[DFT-r2SCAN] GaPt5Pd2 [#55]: mean imaginary part of the interband dielectric function from 800 to 2500 nm = 74
[DFT-r2SCAN] IrSn2 [Cmce]: electronic DOS at the Fermi energy = 0.28 per eV per atom
[DFT-r2SCAN] AlMn [#51]: Mn 3d PDOS per atom integrated over occupied states = 5.8, barycentre of the filled part of the Mn 3d band referenced to the Fermi energy = -2.68 eV, Al 3p PDOS per atom integrated over occupied states = 2.5, barycentre of the filled part of the Al 3p band referenced to the Fermi energy = -3.85 eV
[DFT-HSE06] Pb2TeO6 [#163]: computed smallest direct gap = 2.65 eV, computed Eg (with SOC) = 2.15 eV, computed SOC-corrected minimum direct gap = 2.61 eV
[r2SCAN+rVV10] PuTl2Te3 [#12]: modulus of the Pu atomic spin moment with SO coupling = 4.45 Bohr magnetons
[r2SCAN+rVV10] Pa3TeBr7 [#156]: modulus of the Pa atomic spin moment with SO coupling = 1.26 Bohr magnetons, total spin moment M_spin with spin–orbit coupling (SOC) = 5.84 μB per formula unit
[DFT-r2SCAN] BiPd9Ca2 [#123]: formation energy from the elements = -0.43 eV/atom
[DFT-r2SCAN] Al3Ru4Fe [#123]: C11 = 408 GPa, C12 = 113 GPa, C13 = 158 GPa, C33 = 367 GPa, C44 = 151 GPa, C66 = 104 GPa
[r2SCAN+rVV10] CsAuO [I4/mmm]: average Bader volume of Cs = 34.6 Å³, average Bader volume of Au = 28.8 Å³, average Bader volume of O = 13.7 Å³
[r2SCAN+rVV10] Sn4In3Te8 [#12]: average net Bader charge per In atom = 0.72 e, average net Bader charge per Sn atom = 0.70 e, average net Bader charge per Te atom = -0.62 e
[DFT-r2SCAN] CsPtH2F8 [P-1]: atomic volume = 16.5 Å³ per atom
[DFT-r2SCAN] InZn2La8 [#12]: real permittivity ε′ at 633 nm = -11, imaginary permittivity ε″ at 633 nm = 23